ordered Ba0.5Sr0.5Si2 (P2/m), -0.75% biaxial strain in the (010) plane
functional: DFT-LDA
volume: 23.0 Å³ per atom

HfN4Sc3 (Pm-3m), +3% uniaxial strain along [001]
functional: RPBE
volume: 11.9 Å³ per atom

Sn2BiTaO6 (I4/m)
functional: DFT-LDA
volume: 14.1 Å³ per atom

C2Pb5Si (P3m1), -1.5% biaxial strain in the (0001) plane
functional: r2SCAN meta-GGA
volume: 23.0 Å³ per atom

In2N5Sc2Y (R3m)
functional: PET-MAD-S 1.6 (machine-learned potential)
volume: 12.4 Å³ per atom

MgSeSnTe (R3m)
functional: DFT (PBE)
volume: 27.3 Å³ per atom

Fe2Ni3Ru3 (Pmmm)
functional: PET-OMat-S (machine-learned potential)
volume: 12.2 Å³ per atom

ordered MgSn0.5Si0.5O3 (Cm)
functional: r2SCAN meta-GGA
volume: 11.6 Å³ per atom